First-principles data

## interstitial H atom near the interface of a SiO<sub>2</sub> layer on Si(001), 1.2 Å into the Si from interface 1, bonded to 2 Si at charge +1, bonded to 1 Si at charge -1
DFT-r2SCAN results
remark: one site in one model; a metastable level in HSE06; the same calculation in HSE06 missed its lab check
(+1/0) charge transition level above the Si VBM: 0.50 eV
(0/-1) charge transition level above the Si VBM: 0.42 eV

## amorphous In-Zn oxide (In:Zn = 1:3), In atom (with a share of the trapped electrons; neighbours O at 2.16, 2.19 and 2.40 Å; H at 2.00 Å; nearest metal In at 2.84 Å; 1.63 Å from the defect) at an O vacancy holding one H (charge -1; as H on metal; the missing O was bonded to 3 In and 1 Zn; nearest metals In at 1.6 Å, In at 2.0 Å, Zn at 2.3 Å, In at 2.7 Å and In at 3.6 Å)
r2SCAN ΔSCF results
remark: not checked against measurements; a learned potential made the glass; it may ionize in a larger cell; metals trap two of the electrons, and in HSE06 such forms are almost never as stable as charge +1; without the cell's charged background, about 0.2 eV higher per unit of positive charge
In 3d BE shift vs. mean In BE of the defect-free film: -0.52 eV

## Ir(111)-(2×2) with 0.25 ML of O in fcc sites, B atom (bonded to 3 C, and to O of the surface) of intact adsorbed BMe3, coverage 0.98 per nm²
r2SCAN ΔSCF on r2SCAN+rVV10 geometries results
remark: not checked against measurements
core-level B 1s binding-energy shift (relative to B bonded to 3 C in gaseous BMe3, after adding the adsorbate-free surface's work function): -2.69 eV
initial-state part of the B 1s shift (relative to B bonded to 3 C in gaseous BMe3, after adding the adsorbate-free surface's work function): 0.00 eV
final-state (screening) part of the B 1s shift (relative to B bonded to 3 C in gaseous BMe3, after adding the adsorbate-free surface's work function): -2.69 eV

## β-Ga<sub>2</sub>O<sub>3</sub> (C2/m, monoclinic), Bi-for-Ga substitution, on the Ga site with 6 O neighbours at a mean 2.00 Å, net spin 1 μB at charge +1 and 0 μB at charge 0
DD-r2SCAN results
remark: the host also self-traps holes; such values missed their lab check
vertical emission energy for radiative hole capture at charge state 0: 1.75 eV
vertical optical ionization energy, hole to the valence band, initial charge state +1: 3.85 eV

## Ga3AlP4 (P-43m), H on P's site, an ordered alloy, with the pure elements as reservoirs
DFT-HSE06 results
remark: not checked against measurements
defect formation energy E^f for a mid-gap Fermi level: 3.56 eV
lowest-formation-energy charge state at midgap: 0.00 e
ΔE<sub>f</sub>(q = +2) with the Fermi energy at the VBM: 1.75 eV
ΔE<sub>f</sub>(q = 0) with the Fermi energy at the VBM: 3.56 eV
ΔE<sub>f</sub>(q = -1) with the Fermi energy at the VBM: 5.30 eV
ΔE<sub>f</sub>(q = -2) with the Fermi energy at the VBM: 7.10 eV

## α-cristobalite SiO2(101) with 4.9 single silanols per nm², reaction Mg-O-H* + AlMe3 → Mg-O-AlMe2* + CH4 (next cycle's ligand exchange; following O-H* + MgCp2 → O-Mg(C5H5)* + CpH and then O-Mg(C5H5)* + H2O → O-Mg(OH)* + CpH; the grafted Mg is bonded to two O and one OH of the surface), 1.63 nm² cell
r2SCAN+rVV10 results
remark: includes a rearrangement of the surface; other bonds change too; the reference surface relaxed to a lower form; the starting fragment isn't quite the equation's; the surface rearranged as it relaxed
ΔZPE_ads (pre-reaction state): -0.01 eV

## HfSiO4 (I41/amd), Ag on Hf's site
DD-RSH-CAM results
nearest-neighbor Ag-O distance (charge state -3): 2.29 Å
Ag off-site displacement, q = -3: 0.00 Å

## amorphous oxide of In and Ga in the atomic ratio 2:1, O atom (bonded to 4 In; to 3 In and 1 Ga without the defect; 3.67 Å from the defect) at an O vacancy (charge +2; the missing O was bonded to 2 In and 1 Ga; nearest metals In at 2.0 Å, In at 2.1 Å, Ga at 2.4 Å, In at 2.9 Å and Ga at 3.4 Å)
LAK on r2SCAN geometries results
remark: such values missed their lab check; a learned potential made the glass; includes a lasting rearrangement of the glass
¹⁷O NMR quadrupolar coupling parameter C_Q: -3.00 MHz

## amorphous oxide of Ga and Zn in the atomic ratio 5:1, Ga atom (neighbours O at 1.86, 1.87, 1.89 and 1.94 Å; nearest metal Ga at 2.86 Å; 1.79 Å from the defect) at an O vacancy with one H 2.9 Å away (charge 0; as H on metal; the missing O was bonded to 3 Ga; the metals nearest to the vacant site are Ga at 1.7 Å, Ga at 1.8 Å, Ga at 2.2 Å, Ga at 3.4 Å and Ga at 3.4 Å)
HSE06 on r2SCAN geometries results
remark: a learned potential made the glass; this form is never the stable one in HSE06
s-orbital spin population in the atom's PAW sphere: 0.014 electrons
p contribution to the atom's net spin in its projector augmented-wave (PAW) sphere: 0.031 electrons
d-orbital spin population in the atom's PAW sphere: 0.021 electrons

## bare (110) surface of NiAl, ordered monolayer of the carboxylic acid C8H8O2 (R-COOH → RCOO* + ½ H2, R = benzyl), 4.33 molecules per nm², 2 per cell
BEEF-vdW on rev-vdW-DF2 geometries results
remark: not checked against measurements
energy of reaction per attached molecule starting from the unfunctionalised substrate and the gas (negative if downhill): -1.57 eV
work function of the surface without the monolayer: 4.89 eV

## amorphous Ga-Zn oxide (Ga:Zn = 2:1), Zn atom (neighbours O at 1.95, 1.99 and 2.01 Å; H at 1.76 Å; nearest metal Ga at 3.00 Å; 1.76 Å from the defect) at an O vacancy holding one H (charge 0; as H on metal; the missing O was bonded to 2 Ga and 1 Zn; nearest metals Ga at 1.8 Å, Zn at 2.0 Å, Ga at 2.4 Å, Ga at 2.6 Å and Zn at 3.2 Å)
LAK on r2SCAN geometries results
remark: a learned potential made the glass; it may ionize in a larger cell; this form is never the stable one in HSE06
s-orbital spin population in the atom's PAW sphere: 0.015 electrons
p contribution to the atom's net spin in its projector augmented-wave (PAW) sphere: 0.018 electrons
d-orbital spin population in the atom's PAW sphere: 0.006 electrons

## reaction of adsorbed H<sub>2</sub> with adsorbed F to give adsorbed HF and adsorbed H on Rh(111) pre-covered with 11.9 F atoms per nm², 1.01 nm² cell
rev-vdW-DF2 results
stretched H–H distance of the dissociating bond in the transition state: 0.93 Å
TS H···F distance (bond formation): 1.41 Å
rigid-slab imaginary frequency at the first-order saddle point, given as a positive number: 719 cm^-1
net Bader charge on the adsorbate in the activated complex: -0.27 e
zero-point energy correction to the forward activation energy: -0.04 eV

## Ge, Si at a substitutional site adjacent to F in an interstitial position, at the measured lattice, charge +1, C1 symmetry, local vibrational mode: the 3rd highest of 4, an asymmetric Ge-Si-Ge stretch
DFT-r2SCAN results
fraction of the mode's kinetic energy localized on the defect's Si atom: 0.80
squared amplitude of the normalised mass-weighted eigenvector on a Ge atom 2.37 Å from the defect Si, larger of 2 such values: 0.11
lesser of the fractional contributions to the mode kinetic energy from the 2 Ge neighbours 2.37 Å away from the Si of the defect: 0.08
tilt of the defect Si atom's oscillation direction away from ⟨110⟩: 9 degrees

## gas-phase conversion of In(CH<sub>3</sub>)<sub>3</sub> to In(CH<sub>3</sub>)<sub>2</sub>(PH<sub>2</sub>) via protonolysis by PH<sub>3</sub> with release of CH<sub>4</sub>
transition-state theory with Eckart tunneling on PBE0-D3(BJ)//ωB97X-D3(BJ) results
remark: the same calculation in ωB97M-V missed its lab check on rates
log10 rate constant (cm3 molecule-1 s-1, 100 °C, high-P limit): -26.5
log10 rate constant (cm3 molecule-1 s-1, 200 °C, high-P limit): -23.9
log10 rate constant (cm3 molecule-1 s-1, 300 °C, high-P limit): -22.1
log10 rate constant (cm3 molecule-1 s-1, 400 °C, high-P limit): -20.8

## amorphous InGaZnO4, Zn atom (bonded to 3 O; to 4 O without the defect; 1.72 Å from the defect) at an O vacancy holding one H (charge -1; as H on metal; the missing O was bonded to 1 In, 1 Ga and 1 Zn; nearest metals Zn at 1.7 Å, In at 1.9 Å, Ga at 2.3 Å, Ga at 2.6 Å and Ga at 3.1 Å)
DFT-r2SCAN results
remark: not checked against measurements; a learned potential made the glass; it may ionize in a larger cell; metals trap two of the electrons, and in HSE06 such forms are almost never as stable as charge +1; without the cell's charged background, about 0.2 eV higher per unit of positive charge; with the core hole its sign may differ
Zn 1s BE shift (initial state only) vs. mean Zn BE of the defect-free film: 0.41 eV
change in the atom's initial-state Zn 1s binding energy on introducing the defect: 0.66 eV

## (100) surface of silicon, initially bare with p(2×2) buckled dimers, after addition of 13.5 fluorine atoms per square nanometer, one impact of a neutral 25 eV Xe atom, incident along the normal, on a line that passes 0.72 Å from F 1.0 Å above the top and 1.81 Å from Si 0.2 Å below the top, slab at 0 K, depths below the host's highest atom, negative above it
r2SCAN molecular dynamics results
remark: one trajectory, not a mean
projectile depth after 63.8 fs: -1.30 Å
projectile depth after 82.7 fs: -0.68 Å
projectile depth after 191.1 fs: 1.70 Å
projectile depth after 350.1 fs: 1.47 Å
projectile depth after 551.1 fs: -1.30 Å
projectile depth after 698.1 fs: -3.74 Å

## monoclinic As<sub>2</sub>Se<sub>3</sub> (P2<sub>1</sub>/c, monoclinic), Co-for-As substitution, on the 4e site with 3 Se neighbours at a mean 2.42 Å
DD-RSH-CAM results
nearest-neighbor Co-Se distance (charge state +2): 2.46 Å
Co off-site displacement, q = +2: 0.97 Å
nearest-neighbor Co-Se distance (charge state 0): 2.43 Å
Co off-site displacement, q = 0: 0.48 Å
nearest-neighbor Co-Se distance (charge state -1): 2.45 Å
Co off-site displacement, q = -1: 0.48 Å

## formation of Co(PF<sub>3</sub>)<sub>4</sub>* and H* from CoH(PF<sub>3</sub>)<sub>4</sub>* on the Co/Si-terminated CoSi(100) slab with P preadsorbed at an areal density of 5.1 nm⁻², 1.56 nm² cell
harmonic transition-state theory on RPBE//rev-vdW-DF2 results
reactive sticking coefficient at 300 °C (log10): -21.4

## 4H-SiC, Ru in an interstitial position, net spin 1 μB at charge +1 and 0 μB at charge 0, in a metastable form at charge 0
DFT-HSE06 results
remark: one charge is never the lowest (negative U); a lower electronic state was found; such energies were too low in their lab check
E<sub>opt</sub> (vertical), electron photoionization to the conduction band from charge 0: 1.34 eV
vertical emission energy for radiative hole capture at charge state 0: 1.80 eV

## gaseous Mg(OH)(Me-amd), name: (N,N'-dimethylacetamidinato)(hydroxo)magnesium
ωB97M-V//ωB97X-D3(BJ) results
ΔE<sub>relax</sub> (cation, neutral geometry → cation geometry): -0.21 eV

## zinc-blende ZnS (F-43m, cubic), Co-for-Zn substitution
DFT-HSE06 results
nearest-neighbor Co-S distance (charge state 0): 2.32 Å
Co off-site displacement, q = 0: 0.02 Å
nearest-neighbor Co-S distance (charge state -1): 2.29 Å
Co off-site displacement, q = -1: 0.13 Å

## heavily Zr-doped GaN (P6₃mc) at a doping level of 6.1×10²⁰ cm⁻³ (1.39% of Ga replaced), periodic array of neutral dopants, at the undoped r2SCAN lattice, no spin-orbit coupling
LAK on r2SCAN geometries results
remark: not checked against measurements
band centre of the lowest Zr d band within the conduction band, measured from the valence band maximum: 4.17 eV
lower edge of the lowest Zr d band in the conduction band relative to the VBM: 4.13 eV
E<sub>top</sub> of the lowest Zr d level in the CB above E<sub>v</sub>: 4.21 eV
filling of the lowest Zr d level in the conduction band: 0.0 %
zirconium share of the lowest Zr d band in the conduction band: 62 %

## gaseous Hf(MeCp)2Me(OMe), name: methoxo(methyl)bis(methylcyclopentadienyl)hafnium
binary-encounter-Bethe (BEB) theory on G0W0 levels//ωB97X-D3(BJ) results
remark: not checked against measurements
total electron impact ionisation cross-section at 70 eV: 43.8 Å²
total electron impact ionisation cross-section at 100 eV: 42.4 Å²
total electron impact ionisation cross-section at 200 eV: 33.3 Å²
total electron impact ionisation cross-section at 500 eV: 19.4 Å²
total electron impact ionisation cross-section at 1000 eV: 11.7 Å²

## layered hexagonal AlN alloyed with Li and P (12.5% and 12.5% of the cation sublattice, respectively), flat layers imposed, stress-free, one quasi-random Al36Li6P6N48 cell
DFT-r2SCAN results
remark: not checked against measurements
energy relative to the wurtzite phase: 176.0 meV per formula unit